{"compound": "C11H8FNO", "space_group": "P-1, no. 2", "method": "r2SCAN+rVV10", "Bader partial charge averaged over C sites [e]": 0.20, "Bader partial charge averaged over H sites [e]": 0.13, "Bader partial charge averaged over O sites [e]": -1.21, "Bader partial charge averaged over N sites [e]": -1.34, "Bader partial charge averaged over F sites [e]": -0.70}
{"compound": "Ca2CuGa7 intermetallic", "space_group": "P-4m2, no. 115", "method": "DFT (r2SCAN)", "Bader partial charge averaged over Ca sites [e]": 1.39, "Bader partial charge averaged over Cu sites [e]": -0.34, "Bader partial charge averaged over Ga sites [e]": -0.35}
{"compound": "CoCaPN", "space_group": "P4/nmm, no. 129", "method": "DFT (r2SCAN)", "Bader partial charge averaged over Ca sites [e]": 1.49, "Bader partial charge averaged over Co sites [e]": 0.04, "Bader partial charge averaged over P sites [e]": 0.51, "Bader partial charge averaged over N sites [e]": -2.04}
{"compound": "AlNaP2S6", "space_group": "Fdd2, no. 43", "method": "DFT (r2SCAN)", "Bader partial charge averaged over Na sites [e]": 0.87, "Bader partial charge averaged over Al sites [e]": 2.36, "Bader partial charge averaged over P sites [e]": 1.31, "Bader partial charge averaged over S sites [e]": -0.97}
{"compound": "hafnium manganese boride (HfMnB4)", "space_group": "Pbam, no. 55", "method": "DFT (r2SCAN)", "Bader partial charge averaged over Hf sites [e]": 1.91, "Bader partial charge averaged over Mn sites [e]": 0.63, "Bader partial charge averaged over B sites [e]": -0.64}
{"compound": "LaFe intermetallic", "space_group": "R-3m, no. 166", "method": "r2SCAN+rVV10", "Bader partial charge averaged over La sites [e]": 0.80, "Bader partial charge averaged over Fe sites [e]": -0.80}
{"compound": "nickelphosphide (Ni3P)", "method": "DFT (r2SCAN)", "Bader partial charge averaged over Ni sites [e]": 0.13, "Bader partial charge averaged over P sites [e]": -0.39}
{"compound": "Ti4CoGa3 intermetallic", "space_group": "P4/mmm, no. 123", "method": "DFT (r2SCAN)", "Bader partial charge averaged over Ti sites [e]": 1.05, "Bader partial charge averaged over Co sites [e]": -1.30, "Bader partial charge averaged over Ga sites [e]": -0.97}
{"compound": "barium iron phosphide (BaFeP)", "space_group": "P4/nmm, no. 129", "method": "r2SCAN+rVV10", "Bader partial charge averaged over Ba sites [e]": 0.88, "Bader partial charge averaged over Fe sites [e]": 0.47, "Bader partial charge averaged over P sites [e]": -1.35}
{"compound": "Cs8OI3Br3", "space_group": "R-3m, no. 166", "method": "r2SCAN+rVV10", "Bader partial charge averaged over Cs sites [e]": 0.80, "Bader partial charge averaged over O sites [e]": -1.48, "Bader partial charge averaged over I sites [e]": -0.81, "Bader partial charge averaged over Br sites [e]": -0.84}
{"compound": "Ir2NpB2C", "space_group": "I4/mmm, no. 139", "method": "DFT (r2SCAN)", "Bader partial charge averaged over Np sites [e]": 1.81, "Bader partial charge averaged over Ir sites [e]": -0.64, "Bader partial charge averaged over B sites [e]": 0.86, "Bader partial charge averaged over C sites [e]": -2.25}
{"compound": "gadolinium silver oxide (GdAgO2)", "space_group": "P63/mmc, no. 194", "method": "DFT (r2SCAN)", "Bader partial charge averaged over Ag sites [e]": 0.47, "Bader partial charge averaged over Gd sites [e]": 2.14, "Bader partial charge averaged over O sites [e]": -1.31}
{"compound": "SrAg8In3 intermetallic", "space_group": "R3m, no. 160", "method": "DFT (r2SCAN)", "Bader partial charge averaged over Sr sites [e]": 1.37, "Bader partial charge averaged over Ag sites [e]": -0.24, "Bader partial charge averaged over In sites [e]": 0.18}
{"compound": "Y5RuAg4 intermetallic", "space_group": "P4/mmm, no. 123", "method": "DFT (r2SCAN)", "Bader partial charge averaged over Y sites [e]": 1.57, "Bader partial charge averaged over Ru sites [e]": -1.87, "Bader partial charge averaged over Ag sites [e]": -1.50}
{"compound": "rubidium tungsten bromide (Rb2WBr6)", "space_group": "C2/m, no. 12", "method": "r2SCAN+U+rVV10", "Bader partial charge averaged over Rb sites [e]": 0.87, "Bader partial charge averaged over W sites [e]": 1.84, "Bader partial charge averaged over Br sites [e]": -0.60}
{"compound": "La4CuAl3 intermetallic", "space_group": "P4/mmm, no. 123", "method": "DFT (r2SCAN)", "Bader partial charge averaged over La sites [e]": 1.10, "Bader partial charge averaged over Cu sites [e]": -1.11, "Bader partial charge averaged over Al sites [e]": -1.10}
{"compound": "sodium plutonium cadmium antimonide (Na2PuCdSb2)", "space_group": "Pmc21, no. 26", "method": "r2SCAN+rVV10", "Bader partial charge averaged over Na sites [e]": 0.80, "Bader partial charge averaged over Pu sites [e]": 1.19, "Bader partial charge averaged over Cd sites [e]": 0.07, "Bader partial charge averaged over Sb sites [e]": -1.43}
{"compound": "Ca6Se5S", "space_group": "C2/m, no. 12", "method": "r2SCAN+rVV10", "Bader partial charge averaged over Ca sites [e]": 1.50, "Bader partial charge averaged over Se sites [e]": -1.49, "Bader partial charge averaged over S sites [e]": -1.54}
{"compound": "Nb5Mo4Ir intermetallic", "space_group": "P4/mmm, no. 123", "method": "DFT (r2SCAN)", "Bader partial charge averaged over Nb sites [e]": 0.75, "Bader partial charge averaged over Mo sites [e]": -0.57, "Bader partial charge averaged over Ir sites [e]": -1.50}
{"compound": "marcasite LiO2", "method": "DFT (r2SCAN)", "Bader partial charge averaged over Li sites [e]": 0.90, "Bader partial charge averaged over O sites [e]": -0.45}
{"compound": "Sc2Fe3Ru", "space_group": "R-3m", "method": "DFT (r2SCAN)", "Bader partial charge averaged over Sc sites [e]": 1.47, "Bader partial charge averaged over Fe sites [e]": -0.47, "Bader partial charge averaged over Ru sites [e]": -1.53}
{"compound": "K3CrC6N6", "space_group": "P21/c, no. 14", "method": "DFT (r2SCAN)", "Bader partial charge averaged over K sites [e]": 0.89, "Bader partial charge averaged over Cr sites [e]": 1.65, "Bader partial charge averaged over C sites [e]": 0.74, "Bader partial charge averaged over N sites [e]": -1.46}
{"compound": "MgRh14Cu intermetallic", "space_group": "P4/mmm, no. 123", "method": "DFT (r2SCAN)", "Bader partial charge averaged over Mg sites [e]": 1.61, "Bader partial charge averaged over Rh sites [e]": -0.13, "Bader partial charge averaged over Cu sites [e]": 0.25}
{"compound": "calcium nickel boride (Ca2Ni21B6)", "space_group": "Fm-3m, no. 225", "method": "DFT (r2SCAN)", "Bader partial charge averaged over Ca sites [e]": 1.22, "Bader partial charge averaged over Ni sites [e]": -0.02, "Bader partial charge averaged over B sites [e]": -0.32}
{"compound": "Ta14V intermetallic", "space_group": "P42/mnm, no. 136", "method": "DFT (r2SCAN)", "Bader partial charge averaged over Ta sites [e]": -0.02, "Bader partial charge averaged over V sites [e]": 0.32}
{"compound": "NbCo6Ga5 intermetallic", "space_group": "Cmmm, no. 65", "method": "DFT (r2SCAN)", "Bader partial charge averaged over Nb sites [e]": 1.10, "Bader partial charge averaged over Co sites [e]": -0.38, "Bader partial charge averaged over Ga sites [e]": 0.23}
{"compound": "sodium calcium aluminum antimonide (Na3Ca3AlSb4)", "space_group": "P63mc, no. 186", "method": "r2SCAN+rVV10", "Bader partial charge averaged over Na sites [e]": 0.81, "Bader partial charge averaged over Ca sites [e]": 1.41, "Bader partial charge averaged over Al sites [e]": 1.70, "Bader partial charge averaged over Sb sites [e]": -2.09}
{"compound": "Li7B18Cl", "space_group": "Amm2", "method": "DFT (r2SCAN)", "Bader partial charge averaged over Li sites [e]": 0.89, "Bader partial charge averaged over B sites [e]": -0.29, "Bader partial charge averaged over Cl sites [e]": -0.94}
{"compound": "KBaYB2O6", "space_group": "R3m, no. 160", "method": "DFT (r2SCAN)", "Bader partial charge averaged over K sites [e]": 0.84, "Bader partial charge averaged over Ba sites [e]": 1.62, "Bader partial charge averaged over Y sites [e]": 2.28, "Bader partial charge averaged over B sites [e]": 2.40, "Bader partial charge averaged over O sites [e]": -1.59}
{"compound": "PrCrTeO6", "space_group": "P-31c", "method": "r2SCAN+U", "Bader partial charge averaged over Pr sites [e]": 2.38, "Bader partial charge averaged over Cr sites [e]": 1.89, "Bader partial charge averaged over Te sites [e]": 3.43, "Bader partial charge averaged over O sites [e]": -1.28}
{"compound": "MnPd4Pt2 intermetallic", "space_group": "P1, no. 1", "method": "DFT (r2SCAN)", "Bader partial charge averaged over Mn sites [e]": 1.03, "Bader partial charge averaged over Pd sites [e]": -0.10, "Bader partial charge averaged over Pt sites [e]": -0.31}
{"compound": "barium iridium oxide (Ba5Ir2O10)", "space_group": "C2221, no. 20", "method": "DFT (r2SCAN)", "Bader partial charge averaged over Ba sites [e]": 1.57, "Bader partial charge averaged over Ir sites [e]": 1.91, "Bader partial charge averaged over O sites [e]": -1.17}